Crystal; Symmetry; System; Functional; Remark; ¹¹⁵In HFC tensor principal value closest to zero [MHz]; A(¹¹⁵In) principal value (second largest in magnitude) [MHz]; A(¹¹⁵In) principal value (largest in magnitude) [MHz]
bixbyite In2O3; Ia-3; Ga_In-N_O, charge 0, spin 1/2, on the In site with 6 O at a mean 2.19 Å, about C1 symmetry, nucleus: In with 5 O at 2.15 to 2.23 Å and 1 N at 2.18 Å, 2.18 Å from the atom with the most spin; HSE06; the isotropic part lacks core polarization; -183; -184; -190